According to PBEsol, B$_7$NP$_6$ (space group I$\bar{4}$m2) has a CBM effective mass of 0.32 m_e.
According to r²SCAN+rVV10, BiSc3Te6 (space group R3m) has a CBM effective mass of 0.66 m_e.
At the r²SCAN level, Fr$_5$HBr$_4$ (space group I4/m) shows a CBM effective mass of 0.57 m_e.
At the r²SCAN+D4 level, CaThI$_4$Br$_2$ (space group C2) (remark: doubtful) shows a CBM effective mass of 1.86 m_e.
At the r²SCAN level, Li2CaI4 (space group Cmmm) shows a CBM effective mass of 0.73 m_e.
According to PBEsol, TaAlSeCl$_4$ (space group C2) has a CBM effective mass of 2.03 m_e.
At the PBEsol level, TaNb$_2$N$_5$ (space group Cmc2$_1$) shows a CBM effective mass of 0.38 m_e.
According to mBJ, AgCu$_2$VSe$_4$ (space group P$\bar{4}$2m) (remark: doubtful) has a CBM effective mass of 2.88 m_e.
According to PBEsol+D3(BJ), KAuCl2 (space group R-3m, #166) (remark: doubtful: it relaxed to a cell whose proportions differ from the given one's by over 8%) has a CBM effective mass of 0.64 m_e.
At the r²SCAN level, Mg$_2$AlGa$_3$O$_8$ (space group Cm) shows a CBM effective mass of 0.32 m_e.
According to r²SCAN, LiInRuH6 (space group P312) has a CBM effective mass of 0.58 m_e.
According to PBEsol, AgAl$_2$O$_3$Cl (space group Cm) has a CBM effective mass of 0.37 m_e.